At the GGA-PBEsol level, a neutral Ti vacancy (site 2 of 2) in Zr2Ti4MoN7 (P-1) (42-atom cell, from the pure elements) shows an E<sub>form</sub> of 3.0 eV.
At the HSE level, a neutral V vacancy in VTaO4 (P2/c) (24-atom cell, from the pure elements) (remark: doubtful: it includes the strain energy of another functional's geometry) shows an E<sub>form</sub> of 7.0 eV.
According to HSE, a neutral Bi vacancy defect (VBi) in BaAu<sub>3</sub>Bi<sub>3</sub> intermetallic (P6<sub>3</sub>/m) (relative to the pure elements, supercell of 28 atoms) (remark: doubtful: it includes the strain energy of another functional's geometry) has an E<sub>form</sub> of 1.0 eV.
According to GGA-PBEsol, a neutral Ti vacancy defect (VTi) (site 1 of 6) in Ti<sub>6</sub>Cr<sub>2</sub>C<sub>3</sub>N<sub>5</sub> (P1) (relative to the pure elements, supercell of 32 atoms) has an E<sub>form</sub> of 5.6 eV.
According to PET-OMat-S (machine-learned potential), a neutral Ni vacancy defect (VNi) in palladium nickel selenide (PdNi<sub>2</sub>Se<sub>2</sub>) (C2/m) (relative to the pure elements, supercell of 40 atoms) has an E<sub>form</sub> of 0.5 eV.
At the r²SCAN level, a neutral Al antisite on the Cu site (AlCu) (next to 5 Al and 3 Ni) in Pt<sub>2</sub>NiCu<sub>2</sub>Al<sub>7</sub> intermetallic (Cm) (relative to the pure elements, supercell of 36 atoms) shows an E<sub>form</sub> of 0.2 eV.
At the HSE06+D3(BJ) level, a neutral Sn antisite on the Te site (SnTe) (site 4 of 5) in Zr<sub>4</sub>SnSe<sub>5</sub>Te<sub>5</sub> (P3m1) (relative to the pure elements, supercell of 45 atoms) (remark: doubtful: it includes the strain energy of another functional's geometry) shows an E<sub>form</sub> of 3.0 eV.
At the MACE-MPA-0+D3(BJ) (machine-learned potential) level, a neutral S vacancy defect (VS) (site 4 of 4) in Cd<sub>4</sub>ZnS<sub>4</sub>Te (Imm2) (relative to the pure elements, supercell of 30 atoms) shows an E<sub>form</sub> of 3.0 eV.
According to HSE, a neutral O vacancy defect (VO) (2-fold site) in barium calcium tantalum oxide (BaCaTa<sub>2</sub>O<sub>6</sub>) (P4/mmm) (relative to the pure elements, supercell of 30 atoms) (remark: doubtful: it includes the strain energy of another functional's geometry) has an E<sub>form</sub> of 4.9 eV.
At the optB88-vdW level, a neutral Ta antisite on the Te site (TaTe) (2-fold site) in tantalum telluride (TaTe<sub>5</sub>) (Cmcm) (36-atom supercell, Ta-rich conditions) (remark: doubtful: it includes the strain energy of another functional's geometry) shows an E<sub>form</sub> of 1.3 eV.
According to DFT-LDA, a neutral Te vacancy defect (VTe) (next to 4 Zn) in HgZn<sub>3</sub>STe<sub>3</sub> (Amm2) (relative to the pure elements, supercell of 32 atoms) has an E<sub>form</sub> of 3.2 eV.
At the GGA-PBEsol level, a neutral Sb vacancy defect (VSb) (site 1 of 6) in Ga<sub>6</sub>AlAsSb<sub>6</sub> (R3m) (relative to the pure elements, supercell of 42 atoms) shows an E<sub>form</sub> of 2.7 eV.